Relaxed structures from a DFT study of interstitial H near the interface of HfO2 on Ga-terminated GaAs(001)

They can include metastable forms and reference structures, such as a clean host or a free molecule. Learned potentials proposed many of the starting structures, and made any amorphous part.

A periodic cell (As80Ga96H5Hf76O174, charge -1), relaxed in HSE06:
431
Lattice="11.3358 11.3358 0 -11.3358 11.3358 0 0.2078 -0.655 27.7449" pbc="T T T"
Ga -5.808 8.313 0.234
Ga 5.52 8.325 0.247
Ga -7.923 10.864 0.21
Ga 3.366 10.867 0.213
Ga -3.036 11.697 0.237
Ga 8.288 11.747 0.233
Ga -0.267 3.105 0.365
Ga -5.422 14.018 0.449
Ga 5.904 14.032 0.433
Ga -0.269 14.378 0.373
Ga 2.516 5.543 0.465
Ga 2.515 16.864 0.453
Ga 0.403 8.157 0.578
Ga 0.438 19.502 0.59
Ga -2.657 5.604 0.767
Ga -2.629 16.908 0.776
H -1.148 21.219 1.41
As -4.142 9.777 1.542
As 7.192 9.78 1.536
As -1.466 1.491 1.718
As -9.536 9.774 1.745
As -6.991 12.63 1.675
As 4.35 12.622 1.663
As 4.222 18.214 1.744
As 4.214 6.884 1.751
As 1.678 9.82 1.764
As -1.403 12.708 1.754
As 1.363 4.059 1.909
As -4.183 4.163 1.936
As 1.351 15.391 1.902
As -4.177 15.488 1.942
As -1.208 7.044 2.019
As -1.189 18.358 2.015
Ga -0.316 22.142 2.484
Ga -5.541 11.174 3.079
Ga 0.127 11.249 3.083
Ga 5.806 11.165 3.07
Ga -5.635 5.607 3.222
Ga 5.676 5.574 3.234
Ga -2.747 8.53 3.179
Ga 8.573 8.49 3.175
Ga -8.483 13.913 3.231
Ga 2.929 13.997 3.161
Ga -2.755 2.766 3.324
Ga -8.368 8.334 3.277
Ga 2.918 8.337 3.252
Ga -2.747 14.056 3.298
Ga 0.103 5.54 3.393
Ga 0.102 16.874 3.398
As -9.987 12.458 4.455
As -4.165 7.038 4.581
As 7.144 7.006 4.575
As -6.959 9.823 4.604
As 4.368 9.806 4.574
As -1.287 9.885 4.591
As -4.18 12.594 4.607
As 1.503 12.618 4.589
As 7.156 12.598 4.598
As -7.05 15.433 4.594
As 4.315 15.466 4.601
As -1.309 21.203 4.561
As -1.331 4.128 4.749
As 1.543 6.97 4.728
As -1.354 15.46 4.728
As 1.549 18.308 4.721
Ga -8.468 11.273 5.947
Ga 0.193 2.633 5.986
Ga -2.782 5.595 6.046
Ga -5.566 8.426 6.032
Ga 0.084 8.426 6.041
Ga 5.766 8.41 6.022
Ga 2.928 11.197 6.006
Ga -2.721 11.253 6.04
Ga 8.632 11.255 6.017
Ga -5.586 14.054 6.008
Ga 5.764 14.053 6.003
Ga -2.799 16.928 6.046
Ga 0.085 19.781 6.017
Ga 2.959 5.529 6.089
Ga 0.111 14.033 6.054
Ga 2.958 16.882 6.088
As 1.514 4.106 7.44
As -1.345 7.006 7.44
As -4.145 9.829 7.44
As 7.191 9.831 7.415
As -7 12.63 7.4
As 4.346 12.637 7.407
As -1.344 18.346 7.418
As -1.296 1.325 7.458
As -4.178 4.149 7.468
As -6.963 6.995 7.474
As 4.369 6.99 7.471
As -9.821 9.832 7.457
As 1.507 9.819 7.48
As -1.311 12.65 7.487
As -4.183 15.481 7.471
As 1.521 15.455 7.452
Ga 2.975 2.728 8.829
Ga 0.083 5.543 8.802
Ga 8.573 8.411 8.838
Ga 5.772 11.242 8.833
Ga -5.579 11.251 8.835
Ga 2.973 14.062 8.838
Ga 0.074 16.896 8.803
Ga 0.083 -0.105 8.892
Ga -2.717 2.73 8.877
Ga -5.57 5.584 8.908
Ga 5.764 5.583 8.91
Ga -8.417 8.402 8.881
Ga -2.76 8.41 8.856
Ga 2.929 8.387 8.895
Ga 0.088 11.232 8.916
Ga -2.731 14.074 8.895
As 1.496 6.904 10.248
As 1.496 18.249 10.244
As 1.574 1.332 10.251
As 4.337 4.145 10.295
As -1.309 4.183 10.29
As -4.153 7.026 10.315
As 7.186 7.03 10.307
As -6.967 9.838 10.279
As -1.395 9.82 10.291
As 4.374 9.838 10.279
As 9.938 9.82 10.277
As -4.167 12.638 10.29
As 7.176 12.639 10.282
As 1.577 12.671 10.262
As -1.309 15.526 10.291
As 4.338 15.483 10.295
Ga 0.214 2.794 11.634
Ga 0.017 8.313 11.579
Ga 0.211 14.138 11.639
Ga 0.013 19.655 11.575
Ga 2.894 5.515 11.736
Ga -2.723 5.615 11.709
Ga -5.565 8.46 11.744
Ga 5.776 8.458 11.744
Ga -8.366 11.272 11.695
Ga 2.977 11.269 11.699
Ga -5.56 14.08 11.695
Ga 5.78 14.076 11.689
Ga 2.89 16.856 11.733
Ga -2.725 16.958 11.71
Ga -2.853 11.174 11.775
Ga 8.486 11.171 11.768
As -1.24 1.344 12.895
As -9.827 9.702 12.863
As 1.513 9.7 12.862
As -1.241 12.684 12.896
As -7 6.996 13.047
As 4.34 6.995 13.046
As -4.155 4.221 13.12
As -4.155 15.562 13.121
As -1.37 7.018 13.177
As -6.955 12.715 13.171
As 4.385 12.715 13.17
As -1.371 18.359 13.178
As 1.52 4.117 13.263
As -4.274 9.806 13.343
As 7.064 9.807 13.343
As 1.519 15.459 13.264
Ga -0.171 10.877 14.066
Ga 11.162 10.877 14.072
Ga -2.724 2.636 14.255
Ga -2.726 13.976 14.255
Ga 2.794 8.294 14.39
Ga 2.788 19.631 14.391
Ga 5.583 5.497 14.492
Ga 0.278 5.846 14.514
Ga 5.581 16.83 14.486
Ga 0.274 17.186 14.519
Ga 3.271 14.333 14.646
Ga 3.273 2.998 14.651
Ga -2.642 8.502 14.706
Ga 8.692 8.504 14.711
Ga -5.322 11.674 14.678
Ga 6.016 11.673 14.679
O -3.736 12.608 14.914
O 7.602 12.605 14.917
O -1.523 9.954 14.955
O 9.812 9.955 14.963
O 1.655 6.98 15.087
O 1.651 18.318 15.093
O 4.299 4.4 15.318
O 4.297 15.734 15.314
H -7.97 9.273 15.447
H 3.371 9.272 15.445
O -10.782 11.219 15.738
O 0.556 11.216 15.732
O -2.291 2.978 16.052
O -2.294 14.317 16.052
O -5.391 6.093 16.196
O 5.946 6.096 16.202
O -8.216 13.372 16.173
O 3.118 13.369 16.167
O -0.243 5.444 16.27
O -0.248 16.782 16.274
O -3.112 7.805 16.385
O 8.224 7.808 16.392
O -0.421 8.125 16.502
O -5.51 12.184 16.476
O 5.826 12.184 16.477
O -0.419 19.463 16.51
O -5.835 9.113 16.843
O 5.501 9.115 16.85
Hf -0.858 10.191 16.953
Hf 10.479 10.191 16.96
Hf -9.68 12.264 17.024
Hf 1.655 12.263 17.02
Hf -3.508 12.796 17.019
Hf 7.829 12.796 17.021
O 0.774 2.777 17.14
Hf 1.429 7.023 17.149
O 0.772 14.113 17.138
O 3.492 7.267 17.192
O -8.017 11.124 17.167
O 3.318 11.123 17.168
O -2.575 11.151 17.208
O 8.762 11.152 17.215
Hf 1.428 18.362 17.156
O 3.491 18.604 17.189
Hf -0.927 3.831 17.288
Hf 4.236 5.257 17.271
Hf -0.931 15.167 17.291
Hf 4.234 16.591 17.266
Hf -4.937 7.572 17.515
Hf 6.4 7.574 17.523
O 2.209 5.145 17.637
O 2.207 16.482 17.635
O 1.707 8.988 17.797
O 1.707 20.326 17.805
Hf -1.602 7.334 17.894
Hf -7.531 9.336 17.886
Hf 3.802 9.336 17.892
Hf -1.602 18.669 17.9
Hf -6.786 12.715 17.954
Hf 4.549 12.713 17.954
O 0.04 0.29 18.194
O 0.037 11.628 18.185
O -2.069 5.315 18.31
O -7.261 14.809 18.271
O 4.072 14.806 18.265
O -2.07 16.651 18.316
O -2.177 2.339 18.575
O -4.791 13.296 18.638
O 6.545 13.294 18.64
O -2.177 13.675 18.57
O -5.986 6.051 18.724
O 5.352 6.051 18.73
O -1.032 9.161 18.741
O -1.032 20.498 18.749
Hf 1.991 3.552 18.856
O 0.213 6.946 18.863
O -3.417 7.8 18.915
O 7.921 7.797 18.925
Hf 1.986 14.886 18.85
O 0.211 18.281 18.873
O -8.85 12.866 18.955
O 2.482 12.863 18.953
O -0.073 3.855 19.195
O -6.429 11.145 19.168
O 4.907 11.148 19.172
O -0.076 15.187 19.196
O -6.307 8.44 19.366
O 5.031 8.438 19.369
Hf 0.882 8.957 19.67
Hf 0.883 20.299 19.679
Hf -0.747 12.472 19.848
Hf -0.745 1.134 19.856
O 2.54 7.32 20.076
O -8.622 10.068 20.062
O 2.717 10.061 20.052
O 2.533 18.661 20.071
Hf -1.716 4.701 20.195
Hf -1.716 16.038 20.202
Hf -3.679 13.458 20.301
Hf 7.657 13.453 20.302
O -2.507 11.789 20.431
O 8.832 11.787 20.442
Hf -6.824 6.742 20.544
O 2.287 4.587 20.586
Hf 4.519 6.741 20.552
O 2.281 15.925 20.577
O 0.22 10.739 20.667
O 0.217 22.078 20.682
O -3.624 4.108 20.84
Hf -6.47 9.975 20.804
Hf 4.872 9.972 20.805
Hf -3.421 8.041 20.859
Hf 7.922 8.039 20.87
O -3.623 15.446 20.85
O 0.797 1.874 21.053
O -1.603 2.747 21.087
O -2.078 6.529 21.103
O 0.792 13.204 21.052
O -1.606 14.08 21.082
O -2.075 17.862 21.121
Hf -9.049 11.754 21.167
Hf 2.289 11.753 21.151
O 5.039 4.747 21.322
O -4.567 9.69 21.298
O 6.777 9.691 21.29
O 5.031 16.082 21.31
O -4.897 6.791 21.354
O 6.446 6.79 21.365
O -0.185 5.092 21.538
Hf 1.451 6.386 21.504
O 0.448 8.172 21.52
O -0.187 16.418 21.544
Hf 1.44 17.721 21.498
O 0.449 19.513 21.53
O -2.093 9.386 21.631
O 9.245 9.38 21.656
O -7.853 13.509 21.728
O 3.485 13.509 21.709
O -4.594 12.495 21.805
O 6.735 12.491 21.805
O -6.957 8.333 21.96
O 4.392 8.332 21.969
O -7.19 11.258 22.141
O 4.141 11.256 22.135
Hf 3.401 4.06 22.244
Hf 3.392 15.394 22.231
Hf -3.264 10.954 22.27
Hf 8.071 10.952 22.279
Hf -0.067 3.136 22.447
Hf -4.658 4.954 22.433
O 3.23 6.21 22.442
O 3.223 17.544 22.433
Hf -0.075 14.461 22.45
Hf -4.651 16.293 22.45
Hf -0.272 9.849 22.628
Hf -0.271 21.182 22.65
O -9.722 10.735 22.771
O 1.613 10.733 22.758
Hf -1.304 6.317 23.09
Hf -1.303 17.647 23.114
O 1.638 3.894 23.227
O -1.438 11.508 23.162
O 9.891 11.504 23.184
O 1.635 15.212 23.221
O -3.362 6.261 23.335
Hf -6.631 12.794 23.401
Hf 4.71 12.797 23.383
O -3.363 17.607 23.356
O -1.429 4.251 23.534
O 0.68 6.435 23.531
O -1.437 15.574 23.538
O 0.684 17.758 23.527
O -4.984 14.379 23.582
O 6.357 14.384 23.57
O -1.235 8.322 23.736
O -1.216 19.658 23.775
Hf -7.194 7.639 23.857
Hf 4.157 7.635 23.868
O 0.329 1.983 24.022
O 0.327 13.305 24.024
O -5.766 5.629 24.054
O 5.568 5.633 24.064
O -3.689 10.275 24.081
O 7.618 10.268 24.079
O 3.904 3.406 24.206
O 3.905 14.739 24.192
O -6.991 9.766 24.425
O 4.346 9.771 24.425
O -8.359 12.443 24.501
O 2.98 12.436 24.491
O -5.31 7.993 24.565
O 6.024 7.994 24.612
O 2.303 8.294 24.551
O 2.294 19.63 24.555
Hf -8.921 10.38 24.724
Hf 2.411 10.38 24.706
O 0.161 10.219 24.779
O 5.88 12.056 24.839
O 0.172 21.575 24.804
O -5.449 12.046 24.852
Hf 1.917 2.921 25.086
Hf -0.786 12.037 25.144
Hf 1.918 14.244 25.079
Hf -0.783 0.72 25.153
O 3.347 6.129 25.238
O 3.341 17.463 25.226
O -2.203 2.168 25.305
O -1.718 6.286 25.282
Hf -3.949 6.529 25.286
Hf -5.175 9.851 25.287
Hf 6.146 9.868 25.302
O -2.205 13.481 25.298
Hf -4.214 13.685 25.342
Hf 7.119 13.691 25.336
O -1.7 17.59 25.291
Hf -3.932 17.865 25.314
Hf 1.399 6.563 25.424
Hf 1.389 17.892 25.427
O -3.577 4.397 25.516
O -3.577 15.72 25.519
Hf -1.489 4.252 25.56
O 0.61 4.573 25.572
Hf -1.442 8.784 25.635
Hf -1.482 15.563 25.568
O 0.608 15.883 25.566
Hf 4.751 4.698 25.702
Hf 4.741 16.035 25.686
Hf -1.42 20.143 25.675
O -3.354 8.348 26.113
O 8.014 8.334 26.134
O 0.512 1.815 26.456
O -1.766 10.665 26.473
O 9.551 10.697 26.461
O 0.511 13.117 26.455
O 0.082 7.907 26.558
O -8.82 10.641 26.63
O 2.482 10.63 26.619
O 5.725 14.418 26.645
O 3.091 15.199 26.649
O 0.105 19.239 26.563
O 3.09 3.882 26.659
O -5.487 6.236 26.691
O 5.859 6.231 26.713
O -5.609 14.4 26.655
O -6.216 9.266 27.165
O 5.075 9.267 27.18
O -4.024 12.27 27.219
O 7.266 12.274 27.178
H -3.121 5.945 27.496
O 1.764 6.296 27.522
H -3.087 17.238 27.488
O 1.749 17.587 27.501
O -1.301 3.778 27.566
O -1.303 15.049 27.573
